DFT results

Formula	Space group	Case	Method	Remark	Result	measured
F guest atoms at the symmetric (11-21)[1-100] tilt boundary of hcp Ru	-	solute in place of Ru, solute density per area 2.39 nm⁻²	LAK + Landauer transport	the same calculation in r2SCAN missed its lab check on pure metals' clean boundaries; the solute changed the boundary's structure	increase in resistance-area product over the clean boundary 0.205 fΩ m²; RA product 0.603 fΩ m²; mean electron reflectivity 48.7 %; Landauer–Büttiker conductance per unit area 0.8063 ×10¹⁵ S/m²	-
Cu	Fm-3m, #225	(320) surface plane, stepped surface with (110) terraces, unreconstructed	r2SCAN+rVV10 on rescaled PBEsol geometries	not checked against measurements	work function Φ 4.41 eV	Cu (fcc, Fm-3m): work function 4.65 eV (polycrystal, photoelectric)
single gas-phase pair of neutral Pd and Ir atoms	-	pair potential normalized to the Coulomb repulsion of the bare nuclei, lowest electronic state obtained	scalar-relativistic r2SCAN	not checked against measurements; lacks spin-orbit coupling, which matters here	screening function at r = 1.8 Å 8.89e-05; screening function at r = 2 Å -4.61e-05; screening function at r = 2.2 Å -0.000108	-
methyl-functionalized amorphous SiO₂ (model of SiOCH) with 2.8 Si-CH₃/nm² and 1.4 OH/nm²	-	Si2Cl6 adsorbed on a full inhibitor layer of (dimethylamino)trimethylsilane (bound by SiMe3(NMe2) + H* → SiC3H9* + C2H7N; 0.7 per nm²), cell footprint 1.45 nm²	ωB97M-V//r2SCAN+rVV10	not checked against measurements; one patch of a glass that a learned potential made; the slab may have a lower form	energy of molecular adsorption, with negative values meaning bound -0.58 eV	-
Ca-doped tetragonal (P42/nmc) Hf₀.₅Zr₀.₅O₂ with Ca on 9.38% of cation sites and compensating vacancies on 4.69% of O sites	-	fully relaxed Zr₁₅Hf₁₄Ca₃O₆₁ supercell, one special quasi-random structure	r2SCAN+rVV10	the tetragonal cell is distorted, and is tetragonal only on average; nearer to cubic than to tetragonal	average AIM (Bader) charge of Ca 1.60 e; average AIM (Bader) charge of Hf 2.73 e; average AIM (Bader) charge of Zr 2.69 e; average AIM (Bader) charge of O -1.37 e	-
BuSH adsorbed on bare θ-TaN(0001), ending in Ta	-	coverage 1.12 × 10¹⁴ cm⁻², molecular state	rev-vdW-DF2	the same calculation in r2SCAN+rVV10 missed its lab check; the surface is metastable, as it has a lower form; at best metastable, as a reacted form is lower in r2SCAN+rVV10	adsorption energy E_ads (negative = exothermic) -2.25 eV	-
Ti in place of one Ni atom 0.3 Å below the Ni/Si-terminated NiSi(111) surface	-	axes b < a < c, Ti relaxes off the site	rev-vdW-DF2	this method missed its lab check on pure metals	substitution energy of Ti for Ni relative to solid Ti and ferromagnetic bulk Ni 0.34 eV; ΔE_seg (this site minus the equivalent site at 4.0 Å depth) -0.79 eV	-
surface decomposition of Al(CH₃)₂BrCl* to Al(CH₃)₂Cl* + Br* on the Al termination of Al₃Ta(110)	-	-	rev-vdW-DF2	-	Al–Br distance in the transition state, breaking bond 2.85 Å; modulus of the imaginary harmonic frequency of the transition structure on a rigid slab 58 cm⁻¹; net Bader charge of the adsorbate at the transition state -0.96 e; ΔE_ZPE‡ for the forward reaction -0.01 eV	-
the aqueous reaction B(OH)3 + H2O2 → H2O + B(OH)2(OOH)	-	undissociated molecules at 1 mol/L in pure water, no explicit solvent	ωB97M-V/C-PCM//B3LYP-D4	checked against only a few measurements	ΔG at 25 °C 15.8 kJ/mol	-
single gas-phase pair of neutral Ar and Ni atoms	-	lowest-lying electronic state obtained	scalar-relativistic r2SCAN	-	energy of the highest occupied orbital at an internuclear distance of 0.5 Å -2.79 eV; energy of the highest occupied orbital at an internuclear distance of 0.6 Å -4.90 eV; energy of the highest occupied orbital at an internuclear distance of 0.7 Å -5.21 eV; energy of the highest occupied orbital at an internuclear distance of 0.8 Å -5.73 eV; energy of the highest occupied orbital at an internuclear distance of 0.9 Å -6.35 eV; energy of the highest occupied orbital at an internuclear distance of 1 Å -6.85 eV	-
Al₃O₃N with an amorphous structure	-	one H2O molecule, lowest-energy site in one cell, centered 1.88 Å from the nearest atom of the pristine glass, shortest contact H–O 1.77 Å	r2SCAN+rVV10	not checked against measurements; a learned potential made the glass; bonds of the glass change; for the intact gas, which may also react with the glass	E_sol (vs. free gas, < 0 if bound) -0.19 eV; change in zero-point energy on dissolution 0.14 eV	-
single gas-phase pair of neutral O and Cl atoms	-	lowest-lying state found, classical elastic scattering, repulsive part of the interaction, vs. relative kinetic energy	scalar-relativistic CCSD(T)	not checked against measurements	transport cross section at 100 eV 2.01 Å²; transport cross section at 300 eV 1.20 Å²; transport cross section at 1000 eV 0.506 Å²; transport cross section at 3000 eV 0.200 Å²	-
the reaction CH3CH2CH* → CH3CH2C* + H* on Rh(111)	-	-	RPBE//rev-vdW-DF2	not checked against measurements	ΔrE for separately adsorbed species -0.69 eV	-
indium zinc oxide (amorphous, 1 In per 3 Zn)	-	O atom (bonded to 4 Zn; 2.13 Å from the defect) at an O vacancy (charge 0; the missing O was bonded to 1 In and 3 Zn; nearest metals Zn at 1.7 Å, In at 1.9 Å, Zn at 1.9 Å, Zn at 2.2 Å and Zn at 3.0 Å)	r²SCAN	not checked against measurements; a learned potential made the glass; it may ionize in a larger cell; with the core hole its sign may differ	initial-state oxygen 1s core-electron binding energy minus its mean value in the film without defects -0.04 eV; O 1s BE shift (initial state only, same atom, defective minus pristine) 0.23 eV	-
initially bare HfO₂(-111) (monoclinic phase), 0.8 O/nm² exchanged, 2 Cl in for every O out	-	reaction O(surface) + Cl2(g) → 2 Cl(surface) + 1/2 O2(g), simulation cell with a 1.31 nm² cross-section parallel to the surface	rev-vdW-DF2//r2SCAN+rVV10	not checked against measurements	integral reaction energy at this coverage, averaged from zero coverage -1.38 eV	-
zinc-blende Si₀.₅Ge₀.₅	-	oxygen interstitial, an ordered alloy, charge 0, Cs symmetry, atom: the defect's O, with 1 Si and 1 Ge as neighbours	r²SCAN	-	ωE (stiffest axis, all other atoms clamped) 923 cm⁻¹; single-atom vibrational frequency along the axis of intermediate stiffness with all other atoms frozen 297 cm⁻¹; Einstein wavenumber along the softest principal axis (all other atoms fixed) 125 cm⁻¹	-
hydroxylated monoclinic ZrO2(-111), with 4.5 bridging OH per nm²	-	MoO2Cl2 adsorbed on a full inhibitor layer of bis(dimethylamino)dimethylsilane (bound by SiMe2(NMe2)2 + H* → SiC4H12N* + C2H7N; 2.3 per nm²), 1.33 nm² cell, gas at 10 Pa	transition-state theory on optB88-vdW//r2SCAN+rVV10	not checked against measurements; the reference layer relaxed to a lower form; with estimated vibrations	log10 of the equilibrium fractional coverage of the molecular (non-dissociated) precursor state at 400 °C, ignoring its reactions -10.2	-
dissociation of adsorbed cyclo[C(CHC)CHCHCHCHCH] into cyclo[C(CC)CHCHCHCHCH]* and H* on Mo(111)	-	-	rev-vdW-DF2	not checked against measurements	ΔrE for separately adsorbed species -0.12 eV	-
orthorhombic Pca2_1 Hf₀.₅Zr₀.₅O₂ with Gd and Ga on 3.12% and 3.12% of the cation sites and compensating V_O on 1.56% of the O sites	-	zero stress, one Hf₁₅Zr₁₅GdGaO₆₃ SQS supercell, coherent switching, oxygen moving across the cation planes, Pbcm pathway	PBEsol	the same calculation in r2SCAN+rVV10 missed its lab check; real films switch at far lower fields	intrinsic Ec from the steepest slope of the path (forward) 15.5 MV/cm; ideal coercive field from the steepest point of the switching energy profile, backward 15.1 MV/cm	-
Ir	Fm-3m, #225	migration of the boron interstitial	RPBE on rescaled r2SCAN geometries	the same calculation in r2SCAN missed its lab check on diffusivities	migration energy for three-dimensional diffusion excluding zero-point energy 2.22 eV; energy barrier to diffusion in 3D with zero-point vibrational energy from r2SCAN 2.20 eV	-
aqueous [Al(C10H12N2O8)]⁻	-	distorted octahedral, singlet, ligand bound by 2 amine N and 4 carboxyl O; ligand, in any protonation state: ethylenediaminetetraacetate	ωB97M-V/SMD//B3LYP-D4 with no outer waters	-	E(HOMO) -10.008 eV; lowest unoccupied MO energy (orbital may be spatially diffuse) 0.819 eV; continuum solvation energy -323.6 kJ/mol; dipole moment μ about the centre of mass 19.77 D	-
3C-SiC	F-43m, #216	magnesium replacing silicon, most stable geometry for each charge state	r²SCAN	not checked against measurements	principal value of the isotropic elastic dipole tensor, P, for q = -2 and EF = E_VBM (positive = expansive) 11.4 eV	-
added chlorine atom in amorphous Ta₃₆Si₁₄N₅₀	-	zero-point energy omitted, average of the model structures	r²SCAN	not checked against measurements; a most stable site has a host atom moved to another place, and a lower one may have been missed; the glass itself settled at a site, which makes this unsure; a learned potential made the glass	dissolution energy per atom from gaseous Cl₂ at the most stable site -0.93 eV	-
half-Heusler MgAgSb	-	r2SCAN lattice parameters and atomic positions	LAK	without dispersion, so weakly bound layers or chains may lie too far apart	areal ballistic conductance for transport normal to the (001) plane 0.157 ×10¹⁵ S/m²; areal ballistic conductance for transport normal to the (110) plane 0.162 ×10¹⁵ S/m²; areal ballistic conductance for transport normal to the (111) plane 0.163 ×10¹⁵ S/m²	-